## fluorinated ($\bar{1}$11) face of monoclinic-phase HfO$_{2}$ carrying 18.3 fluorine atoms per square nanometer, surface Hf atom (bonded to 3 O and 4 F, and to O of the adsorbate; 2.1 Å below the adsorbate-free surface's top heavy atom) beside intact adsorbed acetone, adsorbed at a surface density of 0.76 × 10¹⁴ per cm²
r²SCAN on r²SCAN+rVV10 geometries results
remark: the surface is metastable, as it has a lower form; a bond of the surface opens
Q$_{Bader}$ of Hf (ground state): 2.74 e
atoms-in-molecules (AIM) charge on Hf with the core vacancy present and its charge counted: 2.91 e